the reaction CH2CHCH* + O* → CH2CCH* + OH* on Rh(100)
functional: RPBE//rev-vdW-DF2
activation barrier from the separately adsorbed reactants: 1.18 eV